Simulation summary

We ran HSE06 on an O vacancy with added F near the interface of Al2O3 on As-terminated GaAs(001) (1.8 Å into the amorphous Al2O3 from interface 1, the upper As-terminated (001) face of GaAs against Al2O3) (remark: one site in one model; includes a wider rearrangement of the stack; its depth differs with its charge; not checked against measurements) and found that its E_bind(F) referenced to F interstitial 5.4 Å deep in a-Al2O3, EF = (EV + EC)/2 of GaAs, positive for binding is 0.62 eV and its binding energy of F relative to an interstitial F 5.4 Å into the amorphous Al2O3, EF at the conduction-band minimum of GaAs (positive = bound) is 0.62 eV.